{"formula": "Li₇VAs₄ (lithium vanadium arsenide)", "sg": "C2/c", "xc": "r²SCAN shifted to the HSE06 gap", "calculated absorption edge offset above E_g [eV]": 0.18, "direct absorption onset at α = 10 μm⁻¹ [eV]": 2.01, "direct-transition absorption coefficient α(589 nm) [per μm]": 19, "ideal solar cell efficiency for a 0.5 μm thick absorber with direct absorption only [%]": 22.9}
{"formula": "AgAl₂Te₃I", "sg": "Cm", "xc": "r²SCAN+rVV10 shifted to the HSE06 gap", "calculated absorption edge offset above E_g [eV]": 0.41, "direct absorption onset at α = 10 μm⁻¹ [eV]": 3.44, "direct-transition absorption coefficient α(589 nm) [per μm]": 0.18, "ideal solar cell efficiency for a 0.5 μm thick absorber with direct absorption only [%]": 12.5}
{"formula": "CeGdCu2O2Te2", "sg": "P4mm", "xc": "r²SCAN shifted to the HSE06 gap", "calculated absorption edge offset above E_g [eV]": 0.43, "direct absorption onset at α = 10 μm⁻¹ [eV]": 3.48, "direct-transition absorption coefficient α(589 nm) [per μm]": 0.00, "ideal solar cell efficiency for a 0.5 μm thick absorber with direct absorption only [%]": 9.7}
{"formula": "KAsSe2", "sg": "Cc", "xc": "r²SCAN+rVV10 shifted to the HSE06 gap", "calculated absorption edge offset above E_g [eV]": 0.12, "direct absorption onset at α = 10 μm⁻¹ [eV]": 2.84, "direct-transition absorption coefficient α(589 nm) [per μm]": 0.00, "ideal solar cell efficiency for a 0.5 μm thick absorber with direct absorption only [%]": 13.1}